DFT results

## m-hafnium dioxide, $\mathrm{F_{O}}$-$\mathrm{In_{Hf}}$, charge -1, spin 1/2, on the O site with 3 Hf at a mean 2.08 Å, about C1 symmetry, nucleus: O with 3 Hf at 2.10 to 2.16 Å and 1 In at 2.33 Å, 2.33 Å from the atom with the most spin
HSE06 results
remark: this charge is never the stable one
a$_{iso}$(¹⁷O): -118 MHz
anisotropic ¹⁷O hyperfine coupling constant b (A∥ = a + 2b): -6.40 MHz
¹⁷O quadrupole coupling constant: -0.54 MHz
EFG asymmetry parameter η: 0.24
N↑ − N↓ in the atom's Voronoi cell: 0.075 electrons
s contribution to the site's PAW-sphere spin magnetisation: 0.013 electrons

## amorphous In-Ga oxide (In:Ga = 2:1), O atom (bonded to 2 In and 1 Ga; 3.61 Å from the defect) at interstitial H (charge -1; as H on metal; nearest metals Ga at 1.7 Å, In at 1.9 Å, In at 2.9 Å, In at 3.2 Å and Ga at 3.6 Å)
HSE06 on r2SCAN geometries results
remark: such values missed their lab check; a learned potential made the glass; usually not the lowest form at this charge
¹⁷O C_Q: 5.72 MHz

## AlSb (F-43m) with Ge on 6.25% of the Sb sites (1.1×10²¹ cm⁻³), periodic array of neutral dopants, at the undoped r2SCAN+rVV10 lattice, no spin-orbit coupling
r2SCAN results
remark: the same calculation in HSE06 missed its lab check
calculated bandgap shift of the undoped host with the same number of holes and a uniform compensating background: 0.034 eV
optical mass of the pristine host at the same hole density with compensating jellium: 0.446 m0
unscreened plasmon energy of the undoped host at matched hole density in a homogeneous neutralizing background: 1.82 eV

## the reactant complex of the gas-phase ligand exchange PtH(CH3)2Cp + BH3 → PtH2(CH3)Cp + BH2CH3, singlet
ωB97X-D3(BJ) results
S$_{rel}$ (298 K, 1 bar, separated reactants as zero): -148.2 J/(mol K)
Pt–B bond length (additional bond between the reactants): 2.59 Å
Mayer bond order of the additional Pt–B bond between the two reactants: 0.19
H–B bond length (additional bond between the reactants): 1.48 Å
Mayer bond order of the additional H–B bond between the two reactants: 0.31
Hirshfeld fragment charge (first reactant): 0.34 e

## gas-phase dissociative electron attachment e⁻ + TeMePh → TePh⁻ + CH3
PBE0-D3(BJ)//ωB97X-D3(BJ) results
remark: not checked against measurements
thermochemical threshold E$_{th}$(0 K): 0.11 eV

## pristine W(110), surface W atom (bonded to H and 10 W; level with the adsorbate-free surface's top heavy atom; one of 2 alike) beside the adsorbed product of the step BH3 → BH2* + H*, adsorption density 0.88 nm⁻²
r2SCAN ΔSCF on r2SCAN+rVV10 geometries results
remark: its lab check passed, but had no case like this; the product may have lower forms
W 4f7/2 binding energy (referenced to the Fermi level, calibrated to one measured line): 31.19 eV
W 4f7/2 core-level shift with respect to the substrate line: -0.20 eV
W 4f7/2 initial-state shift vs. the substrate line: -0.08 eV
W 4f7/2 XPS shift due to final-state effects, measured from the substrate's own peak: -0.12 eV

## amorphous In-Zn oxide (In:Zn = 1:2), Zn atom (bonded to 4 O; 3.37 Å from the defect) at an O vacancy holding one H (charge -1; as H on metal; the missing O was bonded to 3 In and 1 Zn; nearest metals In at 2.2 Å, In at 2.2 Å, Zn at 2.3 Å, In at 2.3 Å and In at 3.1 Å)
r2SCAN results
remark: such values missed their lab check; a learned potential made the glass; it may ionize in a larger cell; metals trap two of the electrons, and in HSE06 such forms are almost never as stable as charge +1
C_Q (e²qQ/h) of ⁶⁷Zn: 25.4 MHz
EFG asymmetry parameter η: 0.46

## monoclinic zirconium oxide, $\mathrm{Si_{Zr}}$-$\mathrm{Ti_{Zr}}$, most stable configuration of each charge state
HSE06 results
remark: the supercell may bias an open shell's anisotropy; not checked against measurements
variation in defect formation energy with Fermi level at the top of the valence band, charge state -1, isotropic volume change of -1.5%: -5 meV
variation in defect formation energy with Fermi level at the top of the valence band, charge state -1, isotropic volume change of +1.5%: 20 meV
ΔE$_{form}$ (-2% biaxial strain, (001) plane, q = -1, E$_F$ at VBM): -348 meV
ΔE$_{form}$ (+2% biaxial strain, (001) plane, q = -1, E$_F$ at VBM): 174 meV
formation energy change ΔE$_{form}$ at the VBM for defect charge -1 (uniaxial stress ∥ [100], -1% strain): -7 meV
formation energy change ΔE$_{form}$ at the VBM for defect charge -1 (uniaxial stress ∥ [100], +1% strain): 10 meV

## zinc-blende gallium(III) arsenide, $\mathrm{N_{As}}$-$\mathrm{Sn_{Ga}}$, charge -1, C3v symmetry, atom: the defect's N, with 3 Ga as neighbours
r2SCAN results
highest local vibrational mode (LVM) frequency with only this atom allowed to move: 582 cm⁻¹
Einstein-oscillator wavenumber ν̃_E for one atom vibrating along its second-stiffest axis in an otherwise rigid lattice: 580 cm⁻¹
ν̃_E (softest axis, all other atoms fixed): 173 cm⁻¹

## Si0.5Ge0.5(100)-(2×1), with one F on each dimer atom, etch step F2(g) → F (on a further Ge and a further Si) + F (on the site's neighbour Si), with the surface's Ge-Si parted (the first reaction of F2 near the Ge-Si dimer bond of (*Ge)(*Si)(*SiF)GeF), at a site with one Ge that starts bonded to F at 1.75, Si at 2.40, Si at 2.47 and Ge at 2.44 Å, 1.22 nm² cell
r2SCAN+rVV10 results
remark: one random arrangement of the alloy; the saddle may be that of another motion
Δμ$_z$ per cell (TS − initial surface, z pointing out of the surface): 0.06 e Å
Hirshfeld charge on the reacting Ge atom at the transition state: 0.18 e
Hirshfeld charge on the reacting Si atom at the transition state: 0.20 e

## Nb4N3 (I4/mmm), interstitial Cl, most stable site, Cl next to 6 Nb and 12 N, Cl taken from HCl with release of H2
r2SCAN results
remark: not checked against measurements
solution energy E$_{sol}$ excluding zero-point energy: 3.47 eV
heat of solution with zero-point correction: 3.48 eV

## exchange reaction W(CH$_3$)Cl$_4$(g) + Al(CH$_3$)$_3$(g) → W(CH$_3$)$_2$Cl$_3$(g) + Al(CH$_3$)$_2$Cl(g)
PW6B95-D3(BJ)//ωB97X-D3(BJ) results
remark: not checked against measurements; strong spin-orbit coupling is left out
enthalpy of reaction at 298 K: -66.7 kJ mol⁻¹